DFT results

With r2SCAN, we obtain for FrRb2Br3 (P-3m1) a formation energy of -2.1 eV/atom. With r2SCAN, we obtain for orthorhombic Sc3Ni3Li2ZnAl3 (Imm2, No. 44) a formation energy of -0.5 eV/atom. Calculations on AgAu3Sn (C2/c) with OFR2 (remark: doubtful: it includes the strain energy of another functional's geometry) yield a formation energy of 0.0 eV/atom. With PET-OMat-S (machine-learned potential), we obtain for FeMn4CoPt4 (Amm2) a formation energy of -0.1 eV/atom. Calculations on MnAgZn (P4/nmm) with LDA (remark: doubtful: it includes the strain energy of another functional's geometry) yield a formation energy of 0.0 eV/atom. With MACE-MPA-0+D3(BJ) (machine-learned potential), we obtain for CdIn2GeN4 (I-42m) a formation energy of -0.1 eV/atom. Calculations on tetragonal MgLaGa2Al (I-4m2, No. 119) with r²SCAN+SOC (remark: doubtful: it includes the strain energy of another functional's geometry) yield a formation energy of -0.6 eV/atom. Calculations on orthorhombic WNiIrCo (Ama2, No. 40) with HSE06 (remark: doubtful) yield a formation energy of -0.1 eV/atom. With HSE06, we obtain for triclinic Ti4Ir2Ru (P-1, No. 2) (remark: doubtful: it includes the strain energy of another functional's geometry) a formation energy of -0.9 eV/atom. Calculations on tetragonal YHfIr2 (P4/mmm, No. 123) with PET-OMAD-S (machine-learned potential) yield a formation energy of -0.9 eV/atom. With MACE-MPA-0 (machine-learned potential), we obtain for monoclinic Sc5GaN6 (C2/m, No. 12) a formation energy of -1.6 eV/atom. Calculations on tetragonal AgCd2GaO4 (I-42m, No. 121) with r²SCAN+D3(BJ) (remark: doubtful: it includes the strain energy of another functional's geometry) yield a formation energy of -1.3 eV/atom.